| compound | space group | theory | result |
|---|---|---|---|
| Y3Rh8Sn | #160 | r²SCAN | average net Bader charge per Y atom 1.68 e; average net Bader charge per Rh atom -0.67 e; average net Bader charge per Sn atom 0.34 e |
| RbNaZnBr4 | #11 | r2SCAN+rVV10 | average net Bader charge per Rb atom 0.86 e; average net Bader charge per Na atom 0.89 e; average net Bader charge per Zn atom 1.00 e; average net Bader charge per Br atom -0.69 e |
| ordered Hf0.5Zr0.5Rh | #38 | r²SCAN | average net Bader charge per Hf atom 1.60 e; average net Bader charge per Zr atom 1.59 e; average net Bader charge per Rh atom -1.60 e |
| Y2RhIn | #123 | r²SCAN | average net Bader charge per Y atom 1.54 e; average net Bader charge per Rh atom -1.89 e; average net Bader charge per In atom -1.19 e |